Crystal & Space group & Case & Method & Remark & Result \\
\hline
the product complex of the gas-phase ligand exchange SiBr4 + Al(C2H5)3 → SiBr3CH2CH3 + Al(C2H5)2Br & - & singlet & PBE0-D3(BJ)//ωB97X-D3(BJ) & not checked against measurements & enthalpy relative to the separated reactants at 298 K -165.1 kJ/mol \\
cubic gallium monoarsenide & - & vacancy-H pair (V_Ga–H_i), charge -2, C3v symmetry, local vibrational mode: the highest of 2, mainly a stretch of As-H & HSE06 at r2SCAN's lattice & - & harmonic mode frequency ω (64-site supercell, Brillouin zone sampled at one point) 2171 cm-1 \\
ordered Hf0.5Zr0.5O2 & Pc, No. 7 & La-La pair (LaZr–LaZr), polar orthorhombic phase, Hf and Zr in alternate (001) planes, charge -1, spin 1/2, about C1 symmetry, nucleus: O with 1 O at 2.06 Å, 1 Hf at 2.08 Å, 1 Zr at 2.12 Å and 1 La at 2.30 Å, with the most spin & HSE06 hybrid DFT & this charge is never the stable one & Np↑ − Np↓ in the atom's PAW sphere 0.454 electrons \\
OsSi (osmium monosilicide) & Pm-3m, No. 221 & freestanding [100]-oriented nanowire, 0.81 nm in diameter,, modeled as a periodic Os6Si6 cell of 12 atoms & PBEsol on rescaled r2SCAN geometries & this method missed its lab check on elements' work functions & work function 4.66 eV \\
In-Ga-Zn oxide (amorphous, 1:3:6 metal atomic ratio) & - & Ga atom (bonded to 3 O and 1 H; to 4 O without the defect; 1.70 Å from the defect) at an O vacancy holding two H (charge +2; as one H on metal and a hydroxyl; the missing O was bonded to 2 Ga and 1 Zn; nearest metals Ga at 1.8 Å, Ga at 1.9 Å, Zn at 2.6 Å, Zn at 3.2 Å and Ga at 3.4 Å) & r2SCAN meta-GGA & such values missed their lab check; a learned potential made the glass & ⁷¹Ga quadrupole coupling constant (C_Q) 18.8 MHz; EFG tensor asymmetry 0.36 \\
amorphous InGaZnO4 with a surface OH density of 6.9 nm⁻² & - & band of the bend of OH bonded to Ga and In (mixed with the Si-O stretch of O bonded to Ga and Si; one mode per cell) at the reacting site after the step O-H* + O-SiH3* → (O)2SiH2* + H2 (earlier: SiH3(NiPr2) binds at O-H and loses NiPr2 as HNiPr2), cell area 1.2 nm² & rev-vdW-DF2 & such values missed their lab check in r2SCAN+rVV10; one small patch, and a learned potential made the glass; the product may have lower forms & harmonic frequency 927 cm-1 \\
zinc blende aluminium arsenide & F-43m, No. 216 & Be-H pair (Be_Al–H_i), charge 0, C3v symmetry, local vibrational mode: the 2nd highest of 5, 2-fold degenerate & RPBE at r2SCAN's lattice & - & harmonic mode frequency ω (64-site supercell, Brillouin zone sampled at one point) 563 cm-1 \\
dissociation of adsorbed CH3OH into adsorbed CH2OH and H on CO-precovered Ir(111) (7.8 CO per nm²) & - & surface cell area 1.03 nm² & harmonic transition-state theory on r2SCAN+rVV10//rev-vdW-DF2 & the same calculation in rev-vdW-DF2 missed its lab check on clean surfaces' barriers; the layer rearranges into a higher form than its reference, and a lower one may exist & 200 °C forward rate constant, log10(k/s⁻¹) 3.4; 300 °C forward rate constant, log10(k/s⁻¹) 5.0; 400 °C forward rate constant, log10(k/s⁻¹) 6.1; log10 of the reverse rate coefficient in s⁻¹ per surface site at 300 °C, for unit coverages of the reacting species 4.3; log10 γ (reaction probability per gas-phase collision with the surface, no blocking by the layer, 300 °C) -6.7 \\
fluorinated α-Al2O3(0001), with 10.2 F per nm² & - & ligand transfer F* + HCOOH → HCOO* + HF, which hands HCOO to a top Al atom (originally bonded to 2 O and 2 F), 1.37 nm² cell & rev-vdW-DF2//r2SCAN+rVV10 & not checked against measurements; the starting site has a lower form & ΔE_ads before reaction (negative if bound) -1.50 eV; E_rxn, isolated reactants to isolated products -0.22 eV; reaction energy to the adsorbed products, referenced to the separated reactants, excluding desorption -1.06 eV; reaction energy of the product desorption step 0.84 eV \\
2H-MoSe2:Sn (P63/mmc, [Sn] = 6.7×10²⁰ cm⁻³, 4.17% of Mo sites) & - & layered bulk, periodic dopants (q = 0), undoped r2SCAN+rVV10 cell, w/o SOC & TASK on r2SCAN+rVV10 geometries & not checked against measurements & Sn contribution to the conduction band minimum 1.5 %; energy of the minority-spin conduction band edge relative to the majority-spin edge 0.137 eV \\
In-Ga-Zn oxide (amorphous, 1:4:1 metal atomic ratio) & - & Ga atom (bonded to 4 O; 2.35 Å from the defect) at interstitial H (charge -1; as a hydroxyl; nearest metals Ga at 2.3 Å, Ga at 2.4 Å, Ga at 2.6 Å, Ga at 2.7 Å and Ga at 2.8 Å) & HSE06 on r2SCAN geometries & such values missed their lab check; a learned potential made the glass; metals trap two of the electrons, and in HSE06 such forms are almost never as stable as charge +1; includes a lasting rearrangement of the glass & ⁷¹Ga quadrupole coupling constant (C_Q) 22.7 MHz \\
adsorbed CCHCH2CHC on Pt(111) & - & - & RPBE//rev-vdW-DF2 & the same calculation in rev-vdW-DF2 missed its lab check & formation energy referenced to gas-phase CH4 and H2 6.28 eV \\